HISS gives a substitutional nitrogen impurity (N_O) in amorphous In-Ga-Zn-O of composition In:Ga:Zn = 1:3:2 (at an O site originally bonded to Ga at 1.82 Å, Ga at 1.83 Å, Zn at 1.99 Å, Fermi level at the conduction band minimum, against ½N2 and ½O2) (remark: a learned potential made the glass; not checked against measurements, and a related check on crystals missed; one site in one model) a formation energy (charge +1) of 6.71 eV and a formation energy (charge -1) of 3.28 eV.